Calculated properties

## hexagonal KAgTe [P-6m2, No. 187]
HSE results
average electron effective mass: 0.13 m_0